First-principles data

DFT-r2SCAN gives HfTiZn [P4/mmm] a product of resistivity and electron mean free path along the least favourable axis of 23.9 ×10⁻¹⁶ Ω m².